Computed values

[rVV10] GeFCl (space group P1), neutral Ge interstitial, 36-atom cell (remark: doubtful: a reported test of magnetic order or of stability may not show what is said of it): largest shift of a host atom = 1.576 Å